| formula | system | functional | remark | result |
|---|---|---|---|---|
| amorphous Al2O3 with 7.2 OH per 100 Å² of surface | reaction [C4H7O2]* + MoCl5 → Cl* + [C4H7O2]MoCl4* at a full inhibitor layer of butanoic acid (bound by nPrCOOH + OH* → C4H7O2* + H2O; 4.5 per nm²), cell footprint 1.11 nm², gas pressure set to 10 Pa | transition-state theory on HSE06-D3(BJ)//r2SCAN+rVV10 | not checked against measurements; from a constrained structure, not a true saddle; in the adsorbed product the ligand only bridges to the surface; one patch of a glass that a learned potential made; the constraint may raise the top; the product can fall back, so it assumes a further step that takes 1 s; the slab has a lower form; with estimated vibrations | log10(net TOF / s⁻¹) at 250 °C, without competing reactions -8.8; log10(net TOF / s⁻¹) at 400 °C, without competing reactions -10.3; log10(net TOF / s⁻¹) at 550 °C, without competing reactions -11.2 |
| amorphous InGaZnO4 | O atom (bonded to 1 In, 2 Ga and 1 Zn; 2.90 Å from the defect) at an O vacancy holding two H (charge +2; as one H on metal and a hydroxyl; the missing O was bonded to 2 In, 1 Ga and 1 Zn; nearest metals In at 2.0 Å, Zn at 2.1 Å, Ga at 2.3 Å, In at 2.8 Å and Zn at 3.2 Å) | HSE06 on r2SCAN geometries | such values missed their lab check; a learned potential made the glass | ¹⁷O C_Q -2.73 MHz |